Q: What does PET-OMAD-S+D3(BJ) (machine-learned potential) give for HgSb2Se2Cl2 (C2/m) (biaxially strained by +1.6% in the (001) plane)?
A: The energy relative to the unstrained cell is 2.159 meV/atom and the mean in-plane stress, positive in tension is 0.793 GPa.

Task: estimate the PET-OMAD-S (machine-learned potential) result for 4H-carborundum (biaxially strained by -1.5% in the (11-20) plane).
Answer: energy relative to the unstrained cell 7.837 meV/atom and mean in-plane stress, positive in tension -8.208 GPa

Q: What does mBEEF give for SnIn2S (I-42d) (uniaxially strained by +2.25% along [110], zero transverse strain)?
A: The energy relative to the unstrained cell is 3.376 meV/atom and the uniaxial stress, positive in tension is 1.440 GPa.

Task: estimate the MACE-MPA-0 (machine-learned potential) result for AcLi2NaP2 (P-3m1) (biaxially strained by -1.5% in the (0001) plane).
Answer: energy relative to the unstrained cell 3.193 meV/atom and mean in-plane stress, positive in tension -1.673 GPa

Task: estimate the DFT (PBEsol) result for BeCu2SiS4 (I-42m) (+3% biaxial strain in the (100) plane, other dimensions held).
Answer: energy relative to the unstrained cell 18.26 meV/atom and mean in-plane stress, positive in tension 5.609 GPa

Q: What does r2SCAN+D3(BJ)-ATM give for Al3CuP2Se2 (P-4m2) (biaxially strained by +2% in the (001) plane)?
A: The energy relative to the unstrained cell is 5.717 meV/atom and the mean in-plane stress, positive in tension is 2.161 GPa.

Task: estimate the r2SCAN meta-GGA result for ordered Al0.5In0.5N (P-4m2) (uniaxially strained by +3% along [100], zero transverse strain).
Answer: energy relative to the unstrained cell 10.97 meV/atom and uniaxial stress, positive in tension 8.929 GPa

Q: What does r2SCAN meta-GGA give for B1 strontia (biaxially strained by +1.2% in the (110) plane)?
A: The energy relative to the unstrained cell is 2.742 meV/atom and the mean in-plane stress, positive in tension is 2.236 GPa.

Q: What does PET-OMat-S (machine-learned potential) give for cubic zinc(II) selenide (under +1.8% shear between [110] and [001])?
A: The energy relative to the unstrained cell is 0.934 meV/atom and the shear stress is 0.693 GPa.

Q: What does PET-OMat-S (machine-learned potential) give for D019 GaFe3 (P63/mmc) (uniaxially strained by +1.6% along [0001], zero transverse strain)?
A: The energy relative to the unstrained cell is 2.256 meV/atom and the uniaxial stress, positive in tension is 3.699 GPa.

Task: estimate the r2SCAN meta-GGA result for Ga3AlPAs3 (P3m1) (-1% biaxial strain in the (0001) plane).
Answer: energy relative to the unstrained cell 2.594 meV/atom and mean in-plane stress, positive in tension -1.911 GPa

Task: estimate the PET-OMat-S+D3(BJ) (machine-learned potential) result for Ga3CuAs2Te2 (P-4m2) (biaxially strained by +0.5% in the (110) plane).
Answer: energy relative to the unstrained cell 0.305 meV/atom and mean in-plane stress, positive in tension 0.408 GPa

Q: What does r2SCAN+D4 give for InAl3AsSb3 (Cm) (+3% biaxial strain in the (001) plane, other dimensions held)?
A: The energy relative to the unstrained cell is 20.37 meV/atom and the mean in-plane stress, positive in tension is 3.561 GPa.

Q: What does DFT (PBEsol) give for Au3Na2KSbP (R3m) (biaxially strained by +1.6% in the (0001) plane)?
A: The energy relative to the unstrained cell is 2.098 meV/atom and the mean in-plane stress, positive in tension is 0.841 GPa.

Task: estimate the MACE-MPA-0 (machine-learned potential) result for Cs2KCuF6 (Fm-3m) (-2.4% biaxial strain in the (111) plane, other dimensions held).
Answer: energy relative to the unstrained cell 4.850 meV/atom and mean in-plane stress, positive in tension -1.842 GPa

Task: estimate the CHGNet 0.3.0 (machine-learned potential) result for VRb2Cl3F (Immm) (uniaxially strained by +2.4% along [001], zero transverse strain) (remark: not the ground state).
Answer: energy relative to the unstrained cell 1.009 meV/atom and uniaxial stress, positive in tension 0.438 GPa

Q: What does r2SCAN meta-GGA give for Zn4Cd2SeS5 (P1) (uniaxially strained by +3% along [001], zero transverse strain)?
A: The energy relative to the unstrained cell is 6.853 meV/atom and the uniaxial stress, positive in tension is 3.288 GPa.

Q: What does PET-OMAD-S+D3(BJ) (machine-learned potential) give for Sn3Ti2S7Se3 (P3m1) (under uniaxial strain of -1.5% in the [11-20] direction)?
A: The energy relative to the unstrained cell is 1.641 meV/atom and the uniaxial stress, positive in tension is -1.770 GPa.

Task: estimate the DFT (PBEsol) result for Ga2Cs2BrCl5 (P1) (+2% (001) biaxial strain, out-of-plane dimension fixed).
Answer: energy relative to the unstrained cell 1.727 meV/atom and mean in-plane stress, positive in tension 0.364 GPa

Task: estimate the EAM (force field) result for Pd2Ti (I4/mmm) (under uniaxial strain of +1% in the [100] direction).
Answer: energy relative to the unstrained cell 0.022 meV/atom and uniaxial stress, positive in tension 0.055 GPa

Q: What does MACE-MPA-0 (machine-learned potential) give for Heusler MnCo2Si (Fm-3m) (+4.5% biaxial strain in the (110) plane, other dimensions held)?
A: The energy relative to the unstrained cell is 56.82 meV/atom and the mean in-plane stress, positive in tension is 16.25 GPa.

Task: estimate the MACE-MPA-0 (machine-learned potential) result for ordered Sr0.5Ca0.5N2 (C2) (under uniaxial strain of +1% in the [010] direction).
Answer: energy relative to the unstrained cell 0.216 meV/atom and uniaxial stress, positive in tension 0.438 GPa

Q: What does r2SCAN+D3(BJ) give for CaMgO2 (R-3m) (biaxially strained by -1.6% in the (0001) plane)?
A: The energy relative to the unstrained cell is 5.719 meV/atom and the mean in-plane stress, positive in tension is -5.185 GPa.

Task: estimate the r2SCAN meta-GGA result for Al2BiLaO6 (Imm2) (uniaxially strained by +3% along [100], zero transverse strain).
Answer: energy relative to the unstrained cell 10.23 meV/atom and uniaxial stress, positive in tension 9.626 GPa